First-principles data

- lead thiosilicate in P2_1/c, monoclinic: r²SCAN electron density of states mass 1.7 m_e, effective density of conduction states at 300 K 5.7e+19 per cm³, distance to the next conduction band 0.00 eV, hole mass 2.4 m_e, hole density of states mass 4.5 m_e, effective density of valence states at 300 K 2.4e+20 per cm³